Computed values

Zr₂AlGe₃ (space group Amm2, no. 38) / r²SCAN / cell volume per atom 18.1 Å3/atom
NaNiUS₄ (space group P2₁/m, no. 11) / r²SCAN / cell volume per atom 20.8 Å3/atom
La₆ReO₁₂ (space group R-3, no. 148) / r²SCAN / cell volume per atom 16.0 Å3/atom
CaSc2Se3 (space group Immm) / r²SCAN / cell volume per atom 21.9 Å3/atom
Sc₆SbAs₃S₂ (space group C2/m, no. 12) / r²SCAN / cell volume per atom 20.4 Å3/atom
CaZnIrO₅ (space group C2/c, no. 15) / r²SCAN / cell volume per atom 12.3 Å3/atom
Y₃MgIr₂PdZn₂ (space group Amm2, no. 38) / r²SCAN / cell volume per atom 19.6 Å3/atom
La₂PtAu₃Ge₄ (space group P-4m2, no. 115) / r²SCAN / cell volume per atom 20.7 Å3/atom
Li₂PtS₂ (space group Immm, no. 71) / r²SCAN / cell volume per atom 16.8 Å3/atom
Tl3NpGe2Se6 (space group C2/m) / r²SCAN+rVV10 / cell volume per atom 26.9 Å3/atom
Sc₃Si₅ (space group Fdd2, no. 43) / r²SCAN / cell volume per atom 17.0 Å3/atom
Gd₄Co₃Ga₁₆ (space group P4/mmm, no. 123) / r²SCAN / cell volume per atom 17.3 Å3/atom